With PBEsol+DMFT, we obtain for a (11-20)-oriented surface of AsMn2Sb in #187 (film thickness 5.6 Å) a calculated band gap of 0.00 eV.
Calculations on a Si atom occupying an Al lattice site (next to 6 Al, 6 Cu and 2 Ni) in Al5Cu2Ir2Ni in #38 (1 of 20 replaced) with TM (remark: doubtful: it includes the strain energy of another functional's geometry) yield a substitution energy of 0.70 eV.
Calculations on a (010) film of TiTaO4 (about 11 Å thick (on the ordered crystal's own axes)) with r2SCAN meta-GGA yield a density of states within about 0.2 eV of the Fermi level of 0.298 states/eV per atom, a spin polarisation near the Fermi level of 99.62 % and a largest spin moment on one atom of 0.733 μB.
Calculations on CHf6N in #149 with SevenNet-l3i5 (machine-learned potential) yield a volume of 17.6 Å³ per atom.
Calculations on a (100)-oriented surface of Pd5Se in #12 (film thickness 15.4 Å) with GGA-PBEsol yield a density of states within about 0.2 eV of the Fermi level of 0.845 states/eV per atom.
With GGA-PBEsol, we obtain for a (110)-oriented surface of NbRhSb in #216 (film thickness 10.9 Å) a net moment of 0.02 μB per atom.
Calculations on a (010)-oriented surface of GeIrTi in #62 (film thickness 7.9 Å) with r2SCAN meta-GGA yield an ionization potential of 4.54 eV.
Calculations on a (010)-oriented surface of B4DyW in #55 (film thickness 5.8 Å) with GGA-PBEsol yield a work function of 4.23 eV.
Calculations on a Cd atom occupying an Al lattice site (7-fold site) in Al5SrZn2 in #71 (1 of 20 replaced) with GGA-PBEsol yield a substitution energy of -0.05 eV.
Calculations on AlN2Y in #33 with PET-OMat-S (machine-learned potential) yield a lowest optical phonon at the zone centre (negative if imaginary) of 104.3 cm⁻¹.
Calculations on the (010) surface of Y2IrSi in Amm2 (6.2 Å film) with r2SCAN meta-GGA yield a mean distance to the nearest neighbour of 2.642 Å, a distance between the film's outermost nuclei of 4.439 Å and a shortest distance between two atoms of 2.313 Å.
Calculations on a Cd atom occupying a Mg lattice site in AlMg2Y3 in #164 (1 of 12 replaced) with optB88-vdW yield a density of states within about 0.4 eV of the Fermi level of 0.864 states/eV per atom.
As measured, bulk LiBr (NaCl structure, Fm-3m) has a band gap of 7.6 eV. With r2SCAN+rVV10, we obtain for a (10-10)-oriented surface of wurtzite lithium bromide (film thickness 14.3 Å) a calculated smallest direct gap of 5.621 eV.
With GGA-PBEsol, we obtain for ZrPd3Hg4 in I4/mmm a calculated band gap of 0.00 eV.
With MACE-MPA-0 (machine-learned potential), we obtain for V4Se3S5 in Cm (remark: doubtful: it includes the strain energy of another functional's geometry) an energy of formation of -0.78 eV per atom.
With GGA-PBEsol, we obtain for a (110)-oriented surface of PdSrTe in #109 (film thickness 4.7 Å) an ionization potential of 3.84 eV.
Calculations on S7SeTaW3 in #8 with HSE06+D3(BJ) yield a density of states within about 0.4 eV of the Fermi level of 0.189 states/eV per atom.
Calculations on a Ru atom occupying a Ta lattice site (6-fold site) in tantalum nitride in #189 (1 of 18 replaced) with GGA-PBEsol yield a density of states within about 0.4 eV of the Fermi level of 0.174 states/eV per atom.
With GGA-PBEsol, we obtain for Ti4TaN4 in I4/m (remark: without LO-TO splitting) a top optical phonon of 627 cm⁻¹.
Calculations on a Be atom occupying a Pd lattice site in CsCl-type InPd (1 of 16 replaced) with GGA-PBEsol yield a density of states within about 0.4 eV of the Fermi level of 0.334 states/eV per atom.
Calculations on TaCo2Al in Fm-3m with r2SCAN meta-GGA (remark: doubtful) yield a spin polarisation near the Fermi level of 98.21 %.
Calculations on Au3Pd4Ta2 in #12 with r2SCAN+SOC yield a density of states within about 0.2 eV of the Fermi level of 0.308 states/eV per atom.
With r2SCAN+rVV10, we obtain for a (010)-oriented surface of BaCl2O6 in #43 (film thickness 13.3 Å) (remark: doubtful: it includes the strain energy of another functional's geometry) a surface energy of 0.32 J/m².
Calculations on a two-dimensional (2D) nanosheet of C3N2H4I in #12 (layer count 2) with r2SCAN+D3(BJ) yield an electron affinity of 2.90 eV.